{"compound": "La2NiMnO6", "space_group": "C2, #5", "method": "r2SCAN+U", "volume per atom [Å^3/atom]": 11.7}
{"compound": "Ta3WBe5B3", "space_group": "P-6m2, #187", "method": "r²SCAN", "magnetic moment per atom [μB/atom]": 0.00}